Computed values

| Compound | Case | Functional | Remark | Result |
|---|---|---|---|---|
| α-cristobalite SiO2(101) with 4.9 single silanols per nm² | reaction O-BBr2* + H2O → O-BBr(OH)* + HBr (co-reactant's ligand exchange; following O-H* + BBr3 → O-BBr2* + HBr; the grafted B is bonded to one O of the surface), 1.63 nm² cell | r2SCAN+rVV10 | this method missed its lab check on barriers | E_act (adsorbed reactants → TS) 0.43 eV; transition-state energy relative to the separated reactants -0.74 eV; reverse barrier height measured from the adsorbed product state 0.28 eV; effective activation barrier E_eff (maximum height of any state above any preceding state, desorption included) 0.56 eV |
| clean germanium (111) surface with a 2×2 array of adatoms | reaction SbCl3(g) → SbCl2* + Cl* (dissociative adsorption; SbCl2 goes to the Ge rest atom and Cl to the Ge adatom) at an adatom and the nearest rest atom (bare Ge and bare Ge), 1.66 nm² cell | r2SCAN+rVV10 | this method missed its lab check on barriers; no saddle was found; the barrier from the intact adsorbed state is unknown | activation barrier from the start of the path 0.00 eV |